Computed values

DFT (r2SCAN) gives AgScSiSe4 (#82) an average electron effective mass of 0.79 m_0.

vdW-DF-cx predicts that AlBiTe (#62) (remark: doubtful) has an average electron effective mass of 0.14 m_0.

DFT (r2SCAN) gives CsRbNaAs (#186) (under an applied pressure of 4 GPa) an average electron effective mass of 0.20 m_0.

hybrid DFT (HSE06) predicts that GaAlBP3 (#8) (with the lattice vectors of GaAlBAs3) (remark: doubtful) has an average electron effective mass of 0.31 m_0.

r2SCAN+rVV10 predicts that CaSnO2 (#59) has an average electron effective mass of 0.41 m_0.

MN12-SX gives 1T-HfSe2 an average electron effective mass of 0.52 m_0.

HSE03 gives C10H8I2N2Pt (C2/c) (at 6 GPa) (remark: doubtful) an average electron effective mass of 2.37 m_0.

DFT (r2SCAN) predicts that N (#71) has an average electron effective mass of 2.29 m_0.

GLLB-SC gives monoclinic Y2O3 (#12) (under an applied pressure of 20 GPa) (remark: doubtful) an average electron effective mass of 1.38 m_0.

DFT (r2SCAN) predicts that Ba2Lu2Se5 (#46) has an average electron effective mass of 0.42 m_0.

SCAN gives HfGe2Si3N8 (Pm) an average electron effective mass of 0.39 m_0.

DFT-PBEsol gives CuGaCl3Br (#1) an average electron effective mass of 0.47 m_0.